DFT results

Within B2GP-PLYP-D3(BJ)//ωB97X-D3(BJ), the gas-phase dissociative ionization e⁻ + CoHF → CoH⁺ + F + 2 e⁻ (remark: not checked against measurements) is found to have a thermochemical reaction threshold ΔE(0 K) of 13.00 eV.

the gas-phase dissociative ionization e⁻ + Mo(CO)4(SMe2) → Mo(CO)3(SMe2)⁺ + CO + 2 e⁻ was studied in r²SCAN-D4//ωB97X-D3(BJ) (remark: not checked against measurements), where its thermochemical reaction threshold ΔE(0 K) equals 9.07 eV.

Within CCSD(T)//ωB97X-D3(BJ), the H⁻ + MoHCl3⁺ ion-pair channel of gas-phase MoH2Cl3 under electron impact (remark: not checked against measurements) is found to have a thermochemical reaction threshold ΔE(0 K) of 10.08 eV.

the gas-phase dissociative electron attachment e⁻ + SiF3(OSiH3) → SiF3⁻ + SiH3O was studied in r²SCAN-D4//ωB97X-D3(BJ) (remark: not checked against measurements), where its thermochemical reaction threshold ΔE(0 K) equals 3.70 eV.

the gas-phase dissociative electron attachment e⁻ + WCl2Br → WClBr⁻ + Cl was studied in PBE0-D3(BJ)//ωB97X-D3(BJ) (remark: not checked against measurements; a ground state's spin is unsure), where its thermochemical reaction threshold ΔE(0 K) equals 2.49 eV.

dissociative ionization of gaseous NI by electron impact to form N⁺ + I + 2 e⁻ was studied in PBE0-D3(BJ)//ωB97X-D3(BJ) (remark: not checked against measurements), where its thermochemical reaction threshold ΔE(0 K) equals 16.53 eV.

the gas-phase dissociative ionization e⁻ + HNEtMe → NHEt⁺ (rearranged) + CH3 + 2 e⁻ (parent molecule: ethylmethylamine) was studied in B2GP-PLYP-D3(BJ)//ωB97X-D3(BJ) (remark: this method's mean absolute error is over its lab check's limit), where its thermochemical reaction threshold ΔE(0 K) equals 8.64 eV.

the gas-phase dissociative electron attachment e⁻ + MeSO3H → SO2(OH) + CH3⁻ (parent molecule: methanesulfonic acid) was studied in PBE0-D3(BJ)//ωB97X-D3(BJ) (remark: not checked against measurements), where its thermochemical reaction threshold ΔE(0 K) equals 3.28 eV.

Within CCSD(T)//ωB97X-D3(BJ), the gas-phase dissociative ionization e⁻ + BMe2(NMe2) → BMe2⁺ + NMe2 + 2 e⁻ (remark: not checked against measurements) is found to have a thermochemical reaction threshold ΔE(0 K) of 11.40 eV.

Within ωB97M-V//ωB97X-D3(BJ), O⁻ formation from gas-phase SO by electron attachment with loss of atomic S (remark: not checked against measurements) is found to have a thermochemical reaction threshold ΔE(0 K) of 3.93 eV.

O⁺ fragment ion production via e⁻ + MnO2F → MnOF + O⁺ + 2e⁻ in the gas phase was studied in CCSD(T)//ωB97X-D3(BJ) (remark: not checked against measurements; a large triples correction; a ground state's spin is unsure; spin-contaminated), where its thermochemical reaction threshold ΔE(0 K) equals 17.67 eV.

the gas-phase ion-pair formation e⁻ + GaHBr → GaH⁺ + Br⁻ + e⁻ was studied in CCSD(T)//ωB97X-D3(BJ) (remark: not checked against measurements), where its thermochemical reaction threshold ΔE(0 K) equals 7.51 eV.

the gas-phase dissociative electron attachment e⁻ + Htfac → CF3C(OH)CHC(O)CH2⁻ (rearranged) + H (parent molecule: trifluoroacetylacetone (enol)) was studied in r²SCAN-D4//ωB97X-D3(BJ) (remark: not checked against measurements), where its thermochemical reaction threshold ΔE(0 K) equals 1.02 eV.

free-electron attachment to vapor-phase YCl3(OH2) releasing one chlorine atom and leaving YCl2(OH2)⁻ as a loosely bound adduct of its fragments was studied in CCSD(T)//ωB97X-D3(BJ) (remark: not checked against measurements), where its thermochemical reaction threshold ΔE(0 K) equals 4.57 eV.

the gas-phase ion-pair formation e⁻ + GaMe2(SiCl3) → GaMe2⁺ + SiCl3⁻ + e⁻ was studied in ωB97M-V//ωB97X-D3(BJ) (remark: not checked against measurements), where its thermochemical reaction threshold ΔE(0 K) equals 6.00 eV.

Within CCSD(T)//ωB97X-D3(BJ), e + Co(C2H4) → C2H4+ + Co- + e (ion-pair production, gas phase) (remark: not checked against measurements; a ground state's spin is unsure) is found to have a thermochemical reaction threshold ΔE(0 K) of 10.40 eV.

Within PBE0-D3(BJ)//ωB97X-D3(BJ), the gas-phase dissociative ionization e⁻ + SiF3(NHMe) → SiF3⁺ + NHMe + 2 e⁻ (remark: not checked against measurements) is found to have a thermochemical reaction threshold ΔE(0 K) of 13.83 eV.

the gas-phase dissociative electron attachment e⁻ + Pd(allyl)H → PdH⁻ + allyl was studied in B2GP-PLYP-D3(BJ)//ωB97X-D3(BJ) (remark: not checked against measurements), where its thermochemical reaction threshold ΔE(0 K) equals 1.05 eV.

Cl⁺ fragment ion production via e⁻ + GaCl(PH3) → Ga(PH3) + Cl⁺ + 2e⁻ in the gas phase was studied in PBE0-D3(BJ)//ωB97X-D3(BJ) (remark: not checked against measurements), where its thermochemical reaction threshold ΔE(0 K) equals 17.56 eV.

Within B2GP-PLYP-D3(BJ)//ωB97X-D3(BJ), the gas-phase ion-pair formation e⁻ + GaF3(SMe2) → GaF3⁻ + Me2S⁺ + e⁻ (remark: not checked against measurements) is found to have a thermochemical reaction threshold ΔE(0 K) of 8.09 eV.

the gas-phase dissociative electron attachment e⁻ + CuCl(NH3) → Cu(NH3)⁻ + Cl was studied in ωB97M-V//ωB97X-D3(BJ) (remark: not checked against measurements), where its thermochemical reaction threshold ΔE(0 K) equals 4.76 eV.

Within r²SCAN-D4//ωB97X-D3(BJ), the reaction WCl3(NH2)(g) + e⁻ → WCl3⁺(g) + NH2(g) + 2e⁻ (remark: not checked against measurements; a ground state's spin is unsure) is found to have a thermochemical reaction threshold ΔE(0 K) of 11.65 eV.

Within PBE0-D3(BJ)//ωB97X-D3(BJ), the gas-phase ion-pair formation e⁻ + Ir(EtCp)(CO)2 → Ir(EtCp)(CO)⁻ + CO⁺ + e⁻ (remark: not checked against measurements) is found to have a thermochemical reaction threshold ΔE(0 K) of 15.53 eV.

Within B2GP-PLYP-D3(BJ)//ωB97X-D3(BJ), I⁺ fragment ion production via e⁻ + MgI2 → MgI + I⁺ + 2e⁻ in the gas phase (remark: not checked against measurements) is found to have a thermochemical reaction threshold ΔE(0 K) of 13.59 eV.